First-principles data

According to DFT (LDA), a sheet of FeS has a density of states within about 0.4 eV of the Fermi level of 0.537 states/eV per atom. According to PBE+D3(BJ), an isolated sheet of Sb2SeTe2 in R3m, No. 160 (2 layers) (remark: doubtful) has an ionization energy of 4.43 eV.